Relaxed structures from a DFT study of Zn on Ga's site at the threading edge (a-type) dislocation in GaN (P63mc)

They can include metastable forms and reference structures, such as a clean host or a free molecule. Learned potentials proposed many of the starting structures, and made any amorphous part.

The defect in the dipole's cell (Ga339N340Zn, charge -1), relaxed in r2SCAN:
680
Lattice="27.1054 0 -0.0001 1.511 27.6512 -0.0001 0 0 10.3674" pbc="T T T"
Ga 16.19 1.611 0
Ga 19.521 1.552 0
Ga 22.859 1.601 0
Ga 12.822 1.766 0.001
Ga 26.246 1.751 0.001
Ga 2.554 1.931 0.001
Ga 9.428 1.943 0.001
Ga 17.882 4.293 0
Ga 21.162 4.28 -0.001
Ga 4.121 4.732 0.003
Ga 7.867 4.75 0.004
Ga 19.523 7.015 0
Ga 22.72 7.037 -0.001
Ga 16.334 7.077 0
Ga 10.043 7.401 -0.001
Ga 17.975 9.81 0.003
Ga 21.074 9.776 0.002
Ga 14.912 9.947 0.003
Ga 24.165 9.853 0.003
Ga 27.195 10.046 0.002
Ga 11.897 10.132 0.004
Ga 8.969 10.416 -0.001
Ga 19.52 12.549 0.002
Ga 22.579 12.571 0.001
Ga 16.499 12.698 0.002
Ga 25.588 12.767 0
Ga 13.504 12.9 0.003
Ga 1.443 13.059 0
Ga 10.528 13.126 0.004
Ga 4.451 13.267 0.002
Ga 7.515 13.287 0.003
Ga 18.058 15.43 0
Ga 15.084 15.668 0.002
Ga 12.083 15.865 0.005
Ga 2.893 15.975 0.003
Ga 9.048 16.016 0.006
Ga 5.968 16.056 0.004
Ga 19.656 18.101 0
Ga 16.741 18.418 0.005
Ga 25.319 18.478 0
Ga 13.707 18.606 0.006
Ga 1.264 18.684 0.003
Ga 10.627 18.747 0.006
Ga 4.374 18.796 0.004
Ga 7.507 18.816 0.005
Ga 18.869 21.103 0.007
Ga 23.19 21.123 0.014
Ga 15.586 21.283 0.002
Ga 26.485 21.326 0
Ga 12.345 21.446 0.001
Ga 2.648 21.486 0
Ga 9.119 21.54 0.002
Ga 5.89 21.556 0.001
Ga 21.035 23.694 0.003
Ga 17.536 23.889 0.006
Ga 24.533 23.906 0.011
Ga 14.151 24.072 0.001
Ga 27.939 24.095 0
Ga 4.192 24.239 0
Ga 10.812 24.224 0.001
Ga 7.506 24.282 0.001
Ga 19.348 26.49 -0.001
Ga 22.718 26.492 -0.001
Ga 15.945 26.657 0.002
Ga 26.135 26.661 0.002
Ga 2.438 26.838 0.001
Ga 12.557 26.834 0.002
Ga 5.833 26.989 0
Ga 9.177 26.988 0
N 17.976 9.816 1.948
N 21.077 9.778 1.946
N 24.171 9.857 1.946
N 11.877 10.146 1.949
N 27.213 10.05 1.945
N 3.037 10.375 1.927
N 8.943 10.418 1.929
N 5.989 10.649 1.905
N 19.524 12.559 1.937
N 22.573 12.58 1.935
N 16.503 12.707 1.943
N 25.586 12.768 1.939
N 13.508 12.916 1.948
N 1.438 13.066 1.939
N 10.533 13.136 1.943
N 4.44 13.293 1.933
N 7.527 13.314 1.934
N 21.032 15.29 1.917
N 18.046 15.434 1.931
N 24.033 15.456 1.927
N 15.081 15.685 1.945
N 26.978 15.781 1.939
N 12.087 15.88 1.947
N 2.889 15.989 1.941
N 9.058 16.032 1.945
N 5.971 16.069 1.944
N 19.576 18.135 1.905
N 22.49 18.081 1.88
N 16.689 18.44 1.939
N 25.368 18.498 1.934
N 13.684 18.621 1.947
N 1.288 18.694 1.943
N 4.384 18.801 1.948
N 7.511 18.821 1.949
N 10.623 18.757 1.949
N 18.578 21.155 1.925
N 23.54 21.241 1.886
N 26.595 21.341 1.947
N 19.52 1.536 1.965
N 16.191 1.591 1.966
N 22.858 1.579 1.966
N 12.817 1.747 1.966
N 26.253 1.729 1.966
N 2.561 1.909 1.969
N 9.422 1.924 1.97
N 5.995 2.086 1.976
N 17.88 4.28 1.962
N 21.164 4.266 1.961
N 24.474 4.336 1.962
N 14.585 4.373 1.963
N 0.732 4.495 1.966
N 11.242 4.535 1.967
N 4.169 4.706 1.975
N 7.818 4.725 1.976
N 19.524 7.01 1.956
N 22.734 7.031 1.956
N 16.322 7.075 1.957
N 25.956 7.143 1.957
N 13.12 7.214 1.959
N 2.095 7.359 1.955
N 9.892 7.413 1.957
N 5.212 7.795 1.955
N 6.781 7.806 1.956
N 14.905 9.956 1.95
N 15.491 21.297 1.951
N 12.316 21.447 1.954
N 2.683 21.483 1.952
N 9.115 21.537 1.956
N 5.9 21.55 1.955
N 21.028 23.656 1.977
N 17.515 23.887 1.969
N 24.564 23.923 1.97
N 14.138 24.061 1.962
N 27.956 24.082 1.96
N 4.198 24.222 1.961
N 10.809 24.21 1.962
N 7.507 24.267 1.962
N 19.348 26.468 1.97
N 22.714 26.47 1.969
N 15.94 26.638 1.967
N 26.145 26.646 1.966
N 2.443 26.814 1.965
N 12.555 26.813 1.966
N 5.831 26.966 1.968
N 9.18 26.966 1.968
Ga 20.023 19.999 2.462
Zn 22.235 19.961 2.511
Ga 17.85 0.673 2.592
Ga 21.192 0.673 2.592
Ga 14.473 0.825 2.594
Ga 24.586 0.825 2.594
Ga 0.887 0.998 2.595
Ga 11.086 1.001 2.595
Ga 4.307 1.168 2.593
Ga 7.681 1.17 2.593
Ga 16.217 3.438 2.593
Ga 19.52 3.381 2.593
Ga 22.83 3.423 2.593
Ga 12.882 3.587 2.594
Ga 26.186 3.565 2.594
Ga 2.483 3.749 2.599
Ga 9.499 3.767 2.599
Ga 5.995 3.964 2.599
Ga 17.908 6.123 2.594
Ga 21.135 6.108 2.594
Ga 14.686 6.217 2.594
Ga 24.374 6.177 2.593
Ga 0.529 6.332 2.593
Ga 11.45 6.377 2.594
Ga 3.819 6.53 2.595
Ga 8.175 6.552 2.596
Ga 16.402 8.918 2.597
Ga 19.52 8.85 2.596
Ga 22.65 8.87 2.596
Ga 25.757 8.981 2.597
Ga 13.325 9.059 2.599
Ga 1.701 9.185 2.599
Ga 10.292 9.246 2.6
Ga 4.611 9.553 2.593
Ga 7.379 9.569 2.593
Ga 21.057 11.612 2.593
Ga 17.98 11.651 2.595
Ga 24.131 11.693 2.593
Ga 14.947 11.802 2.596
Ga 27.153 11.894 2.593
Ga 11.947 11.999 2.596
Ga 3.007 12.198 2.595
Ga 8.974 12.241 2.596
Ga 5.988 12.406 2.595
Ga 19.513 14.382 2.588
Ga 22.572 14.406 2.584
Ga 16.504 14.545 2.592
Ga 25.585 14.603 2.589
Ga 13.527 14.767 2.594
Ga 1.437 14.9 2.592
Ga 10.531 14.97 2.596
Ga 4.446 15.098 2.597
Ga 7.507 15.12 2.597
Ga 21.039 17.111 2.562
Ga 18.075 17.265 2.581
Ga 24.004 17.289 2.573
Ga 15.136 17.534 2.593
Ga 26.931 17.622 2.589
Ga 12.118 17.719 2.595
Ga 2.859 17.813 2.594
Ga 5.951 17.891 2.595
Ga 9.053 17.856 2.596
Ga 17.001 20.26 2.585
Ga 25.067 20.32 2.576
Ga 13.865 20.453 2.588
Ga 28.221 20.518 2.586
Ga 4.306 20.628 2.59
Ga 10.694 20.588 2.591
Ga 7.504 20.65 2.592
Ga 19.174 22.895 2.587
Ga 22.898 22.907 2.583
Ga 15.772 23.114 2.584
Ga 26.305 23.152 2.579
Ga 2.557 23.31 2.587
Ga 12.438 23.277 2.588
Ga 5.863 23.383 2.59
Ga 9.146 23.371 2.591
Ga 21.033 25.543 2.586
Ga 17.603 25.715 2.591
Ga 24.472 25.736 2.592
Ga 14.209 25.892 2.592
Ga 27.882 25.909 2.591
Ga 10.839 26.05 2.592
Ga 4.165 26.06 2.591
Ga 7.506 26.109 2.591
N 17.912 6.127 4.548
N 21.128 6.114 4.547
N 14.709 6.216 4.547
N 24.349 6.181 4.546
N 0.449 6.322 4.543
N 11.534 6.364 4.545
N 3.563 6.488 4.524
N 8.438 6.509 4.526
N 19.516 8.842 4.54
N 16.403 8.906 4.541
N 22.644 8.862 4.539
N 13.341 9.042 4.541
N 25.742 8.968 4.538
N 1.663 9.165 4.534
N 10.333 9.222 4.537
N 4.54 9.537 4.506
N 7.454 9.554 4.506
N 17.967 11.63 4.534
N 21.056 11.593 4.532
N 24.141 11.672 4.532
N 14.938 11.782 4.538
N 27.159 11.879 4.534
N 11.942 11.977 4.54
N 3.005 12.191 4.526
N 8.979 12.234 4.529
N 5.99 12.37 4.516
N 19.497 14.346 4.52
N 22.588 14.368 4.517
N 16.492 14.526 4.531
N 25.592 14.593 4.528
N 13.516 14.746 4.539
N 1.445 14.887 4.532
N 10.523 14.957 4.537
N 4.454 15.081 4.531
N 7.5 15.103 4.533
N 21.031 17.011 4.482
N 18.079 17.244 4.511
N 23.988 17.286 4.507
N 15.146 17.516 4.538
N 26.92 17.609 4.532
N 12.119 17.707 4.542
N 2.856 17.804 4.538
N 9.049 17.847 4.541
N 5.949 17.884 4.54
N 17.128 20.25 4.544
N 24.932 20.306 4.539
N 13.903 20.45 4.549
N 28.178 20.519 4.546
N 4.294 20.633 4.547
N 10.703 20.589 4.548
N 7.502 20.654 4.548
N 17.845 0.7 4.56
N 21.195 0.701 4.559
N 14.471 0.851 4.558
N 24.585 0.854 4.558
N 0.887 1.028 4.559
N 11.086 1.027 4.56
N 4.313 1.203 4.564
N 7.676 1.202 4.564
N 19.519 3.398 4.554
N 22.829 3.443 4.554
N 16.217 3.455 4.555
N 12.889 3.602 4.556
N 26.178 3.584 4.555
N 2.47 3.764 4.563
N 9.513 3.778 4.564
N 5.996 4.024 4.576
N 20.239 19.862 4.553
N 21.792 19.869 4.609
N 19.207 22.941 4.562
N 22.855 22.966 4.559
N 15.784 23.129 4.555
N 26.295 23.171 4.551
N 2.553 23.329 4.552
N 12.44 23.292 4.554
N 5.862 23.399 4.552
N 9.145 23.385 4.553
N 21.031 25.583 4.565
N 17.604 25.741 4.56
N 24.467 25.761 4.561
N 14.208 25.918 4.557
N 27.882 25.939 4.556
N 4.169 26.089 4.557
N 7.505 26.132 4.557
N 10.834 26.076 4.558
Ga 4.885 7.713 5.09
Ga 7.111 7.729 5.091
Ga 16.19 1.611 5.184
Ga 19.52 1.553 5.183
Ga 22.859 1.601 5.184
Ga 12.822 1.766 5.185
Ga 26.246 1.752 5.185
Ga 2.554 1.931 5.185
Ga 9.428 1.943 5.185
Ga 5.995 2.118 5.182
Ga 17.882 4.293 5.183
Ga 21.162 4.28 5.183
Ga 14.593 4.385 5.182
Ga 24.465 4.353 5.182
Ga 0.71 4.507 5.18
Ga 11.264 4.544 5.18
Ga 4.121 4.732 5.187
Ga 7.867 4.75 5.187
Ga 19.522 7.015 5.184
Ga 22.72 7.037 5.183
Ga 16.334 7.077 5.184
Ga 25.91 7.146 5.182
Ga 13.167 7.211 5.182
Ga 1.946 7.351 5.182
Ga 10.043 7.401 5.183
Ga 17.974 9.81 5.187
Ga 21.074 9.776 5.186
Ga 14.912 9.947 5.187
Ga 24.165 9.853 5.186
Ga 27.194 10.046 5.186
Ga 11.896 10.132 5.188
Ga 3.012 10.376 5.182
Ga 8.969 10.416 5.183
Ga 5.99 10.574 5.171
Ga 19.52 12.548 5.185
Ga 22.579 12.57 5.184
Ga 16.499 12.698 5.185
Ga 25.587 12.768 5.183
Ga 13.503 12.899 5.187
Ga 1.442 13.059 5.184
Ga 10.528 13.126 5.187
Ga 4.451 13.267 5.186
Ga 7.514 13.287 5.187
Ga 21.037 15.264 5.175
Ga 18.056 15.429 5.18
Ga 24.016 15.472 5.176
Ga 15.083 15.668 5.185
Ga 26.976 15.771 5.182
Ga 12.083 15.865 5.189
Ga 2.892 15.975 5.187
Ga 9.048 16.016 5.189
Ga 5.968 16.056 5.188
Ga 19.648 18.105 5.167
Ga 22.405 18.12 5.166
Ga 16.739 18.419 5.186
Ga 25.316 18.481 5.177
Ga 13.705 18.607 5.189
Ga 1.263 18.684 5.186
Ga 10.626 18.747 5.189
Ga 4.374 18.796 5.188
Ga 7.506 18.816 5.189
Ga 18.861 21.103 5.179
Ga 23.177 21.126 5.167
Ga 15.582 21.284 5.181
Ga 26.486 21.329 5.176
Ga 12.343 21.446 5.185
Ga 2.648 21.486 5.183
Ga 9.119 21.54 5.186
Ga 5.89 21.556 5.185
Ga 21.032 23.694 5.182
Ga 17.535 23.891 5.185
Ga 24.535 23.909 5.182
Ga 14.15 24.073 5.183
Ga 27.939 24.096 5.182
Ga 4.192 24.239 5.183
Ga 10.811 24.224 5.184
Ga 7.505 24.282 5.184
Ga 19.348 26.49 5.182
Ga 22.717 26.492 5.182
Ga 15.945 26.658 5.186
Ga 26.136 26.663 5.186
Ga 2.438 26.838 5.185
Ga 12.557 26.835 5.185
Ga 5.833 26.99 5.184
Ga 9.177 26.988 5.184
N 19.521 1.533 7.149
N 22.857 1.576 7.15
N 26.251 1.726 7.15
N 17.881 4.279 7.145
N 21.164 4.265 7.145
N 24.473 4.335 7.146
N 14.585 4.372 7.147
N 0.731 4.494 7.149
N 19.524 7.009 7.139
N 22.734 7.03 7.139
N 16.322 7.075 7.141
N 25.956 7.143 7.14
N 13.12 7.213 7.143
N 2.094 7.359 7.139
N 9.892 7.413 7.141
N 5.212 7.795 7.139
N 6.781 7.806 7.14
N 17.977 9.816 7.132
N 21.078 9.778 7.13
N 24.171 9.857 7.129
N 14.906 9.956 7.134
N 11.877 10.146 7.133
N 27.212 10.052 7.129
N 3.036 10.375 7.111
N 8.943 10.418 7.112
N 5.989 10.65 7.089
N 19.525 12.559 7.12
N 22.574 12.58 7.118
N 16.503 12.706 7.127
N 25.584 12.772 7.122
N 13.508 12.917 7.131
N 1.437 13.066 7.122
N 10.533 13.136 7.126
N 4.439 13.293 7.117
N 7.527 13.314 7.118
N 21.036 15.29 7.096
N 18.046 15.429 7.114
N 24.024 15.467 7.108
N 15.082 15.685 7.129
N 26.975 15.781 7.123
N 12.087 15.881 7.13
N 2.887 15.99 7.125
N 9.058 16.032 7.128
N 5.97 16.069 7.127
N 19.571 18.106 7.083
N 22.489 18.115 7.085
N 16.691 18.441 7.123
N 25.366 18.496 7.113
N 13.684 18.622 7.131
N 1.286 18.695 7.126
N 4.383 18.801 7.131
N 7.51 18.821 7.133
N 10.623 18.757 7.133
N 18.581 21.158 7.111
N 23.47 21.178 7.103
N 15.49 21.3 7.133
N 26.58 21.341 7.127
N 12.315 21.447 7.138
N 2.678 21.483 7.136
N 9.114 21.537 7.139
N 5.898 21.55 7.139
N 24.558 23.901 7.147
N 14.137 24.061 7.145
N 27.954 24.08 7.144
N 4.198 24.222 7.145
N 10.809 24.21 7.146
N 7.507 24.267 7.146
N 26.141 26.637 7.15
N 2.442 26.813 7.149
N 12.554 26.814 7.149
N 16.191 1.589 7.15
N 12.817 1.746 7.15
N 2.56 1.909 7.152
N 9.422 1.924 7.153
N 5.995 2.086 7.16
N 11.242 4.535 7.151
N 4.168 4.706 7.158
N 7.818 4.725 7.159
N 21.027 23.641 7.159
N 17.512 23.886 7.151
N 19.349 26.463 7.153
N 22.713 26.463 7.153
N 15.939 26.638 7.15
N 5.831 26.966 7.151
N 9.18 26.966 7.152
Ga 19.918 19.936 7.66
Ga 22.143 19.946 7.653
Ga 17.851 0.671 7.776
Ga 21.192 0.669 7.776
Ga 14.473 0.824 7.778
Ga 24.584 0.821 7.778
Ga 0.886 0.997 7.779
Ga 11.086 1.001 7.779
Ga 4.307 1.168 7.776
Ga 7.681 1.17 7.776
Ga 16.217 3.437 7.777
Ga 19.52 3.379 7.777
Ga 22.83 3.421 7.777
Ga 12.882 3.587 7.778
Ga 26.185 3.563 7.778
Ga 2.482 3.748 7.782
Ga 9.499 3.767 7.782
Ga 5.995 3.964 7.783
Ga 17.908 6.123 7.778
Ga 21.135 6.107 7.778
Ga 14.686 6.217 7.778
Ga 24.374 6.176 7.777
Ga 0.529 6.331 7.777
Ga 11.45 6.377 7.777
Ga 3.818 6.53 7.779
Ga 8.175 6.552 7.78
Ga 19.52 8.85 7.78
Ga 16.402 8.918 7.781
Ga 22.65 8.87 7.779
Ga 25.757 8.981 7.781
Ga 13.325 9.058 7.782
Ga 1.7 9.186 7.783
Ga 10.292 9.247 7.784
Ga 4.611 9.553 7.777
Ga 7.379 9.569 7.777
Ga 21.058 11.611 7.777
Ga 17.98 11.651 7.779
Ga 24.131 11.692 7.777
Ga 14.947 11.801 7.78
Ga 27.151 11.896 7.777
Ga 11.947 11.999 7.78
Ga 3.007 12.198 7.778
Ga 8.974 12.241 7.78
Ga 5.988 12.407 7.779
Ga 19.514 14.381 7.772
Ga 22.573 14.402 7.77
Ga 16.502 14.542 7.776
Ga 25.58 14.608 7.772
Ga 13.527 14.767 7.778
Ga 1.435 14.9 7.776
Ga 10.531 14.97 7.78
Ga 4.445 15.099 7.78
Ga 7.507 15.12 7.781
Ga 21.036 17.093 7.752
Ga 18.063 17.251 7.77
Ga 24.012 17.288 7.764
Ga 15.135 17.534 7.777
Ga 26.931 17.621 7.773
Ga 12.118 17.72 7.779
Ga 2.857 17.814 7.778
Ga 5.951 17.891 7.779
Ga 9.053 17.857 7.78
Ga 16.988 20.263 7.772
Ga 25.075 20.311 7.765
Ga 13.863 20.454 7.772
Ga 28.216 20.518 7.77
Ga 4.304 20.628 7.774
Ga 10.694 20.588 7.775
Ga 7.503 20.65 7.776
Ga 19.162 22.906 7.775
Ga 22.905 22.921 7.774
Ga 15.768 23.116 7.769
Ga 26.31 23.151 7.768
Ga 2.557 23.309 7.772
Ga 12.437 23.277 7.773
Ga 5.862 23.383 7.774
Ga 9.145 23.371 7.775
Ga 21.031 25.538 7.771
Ga 17.601 25.715 7.775
Ga 24.47 25.725 7.775
Ga 14.209 25.893 7.776
Ga 27.881 25.907 7.775
Ga 10.839 26.05 7.776
Ga 4.165 26.059 7.775
Ga 7.505 26.109 7.775
N 17.845 0.7 9.743
N 21.196 0.701 9.743
N 14.471 0.85 9.741
N 24.585 0.852 9.741
N 0.886 1.028 9.743
N 11.086 1.026 9.743
N 4.313 1.202 9.747
N 7.676 1.202 9.748
N 19.519 3.398 9.738
N 22.829 3.443 9.738
N 16.217 3.455 9.738
N 12.889 3.602 9.739
N 26.178 3.584 9.739
N 2.47 3.764 9.746
N 9.513 3.778 9.747
N 17.912 6.127 9.731
N 21.128 6.114 9.731
N 14.71 6.217 9.731
N 24.349 6.181 9.73
N 0.449 6.322 9.727
N 11.534 6.364 9.728
N 3.563 6.488 9.708
N 8.438 6.509 9.709
N 19.516 8.842 9.724
N 16.403 8.906 9.725
N 22.644 8.862 9.723
N 13.341 9.042 9.725
N 25.742 8.968 9.721
N 1.664 9.165 9.718
N 10.333 9.222 9.721
N 4.54 9.537 9.689
N 7.454 9.554 9.69
N 17.968 11.631 9.718
N 21.057 11.593 9.716
N 24.141 11.672 9.715
N 14.939 11.783 9.722
N 27.16 11.878 9.717
N 11.943 11.977 9.723
N 3.005 12.191 9.71
N 8.979 12.234 9.712
N 5.99 12.37 9.7
N 19.499 14.348 9.703
N 22.588 14.369 9.701
N 16.494 14.527 9.715
N 25.592 14.593 9.71
N 13.517 14.746 9.723
N 1.446 14.886 9.715
N 10.523 14.957 9.721
N 4.454 15.081 9.715
N 7.501 15.103 9.716
N 21.034 17.012 9.663
N 18.085 17.246 9.698
N 23.995 17.282 9.687
N 15.148 17.516 9.722
N 26.923 17.607 9.715
N 12.12 17.708 9.726
N 2.857 17.804 9.721
N 9.049 17.847 9.725
N 5.949 17.884 9.723
N 20.247 19.855 9.701
N 21.817 19.863 9.695
N 17.133 20.249 9.727
N 24.937 20.296 9.715
N 13.906 20.45 9.732
N 28.177 20.519 9.728
N 4.294 20.633 9.73
N 10.704 20.589 9.732
N 7.503 20.654 9.731
N 19.21 22.939 9.746
N 22.852 22.962 9.739
N 15.785 23.128 9.74
N 26.293 23.168 9.737
N 2.553 23.329 9.736
N 12.44 23.292 9.738
N 5.862 23.399 9.736
N 9.145 23.385 9.737
N 21.031 25.583 9.747
N 17.604 25.739 9.743
N 24.466 25.756 9.741
N 14.209 25.917 9.741
N 27.881 25.938 9.74
N 4.169 26.089 9.741
N 7.505 26.132 9.741
N 10.834 26.075 9.742
N 5.996 4.024 9.759
Ga 4.885 7.713 10.273
Ga 7.111 7.729 10.274
Ga 5.995 2.118 10.366
Ga 14.593 4.385 10.366
Ga 24.465 4.353 10.366
Ga 0.71 4.507 10.364
Ga 11.264 4.543 10.364
Ga 25.91 7.146 10.365
Ga 13.168 7.211 10.365
Ga 1.946 7.351 10.366
Ga 3.012 10.375 10.366
Ga 5.99 10.574 10.355
Ga 21.039 15.266 10.366
Ga 24.017 15.471 10.365
Ga 26.977 15.769 10.366
Ga 22.414 18.112 10.365
